Task: estimate the PBEsol result for Cu(100) with a quarter monolayer of S (remark: the added element's arrangement is assumed).
Answer: work function 5.19 eV

Measurements on Ru (hcp, P63/mmc) find a work function of 4.71 eV (298 K).
Task: estimate the r²SCAN+rVV10 on rescaled PBEsol geometries result for the ruthenium(20$\bar{2}$3) surface in P6$_3$/mmc, hexagonal (unreconstructed, terrace ending in a close pair of planes, vicinal to (10-11), lowest-energy edge termination in PBEsol, whose least coordinated atom is Ru with 7 neighbours) (remark: not checked against measurements).
Answer: work function 4.81 eV